Within DFT-PBEsol, Fr₂AgBiBr₂Cl₄ [I4/mmm] is found to have a conduction-band effective mass of 0.33 m₀.
Within r2SCAN+SOC, Rb6Te2SeS [P3] (remark: doubtful) is found to have a conduction-band effective mass of 0.49 m₀.
CsScCdBr6 [P312] was studied in DFT-PBEsol (remark: doubtful), where its conduction-band effective mass equals 1.06 m₀.
Within r2SCAN+rVV10, Ba2Ag5LaSe5S [Cm] is found to have a conduction-band effective mass of 0.63 m₀.
Within HLE16, Sb₂OSe₂ [C2/m] is found to have a conduction-band effective mass of 0.52 m₀.
Cd₆S₄TeSe [Cm] was studied in DFT-PBEsol, where its conduction-band effective mass equals 0.09 m₀.
Within HLE17, SrAgPO₄ [I4̄] is found to have a conduction-band effective mass of 0.62 m₀.
Within DFT-r2SCAN, MgCd₂ZnTe₄ [Cm] is found to have a conduction-band effective mass of 0.13 m₀.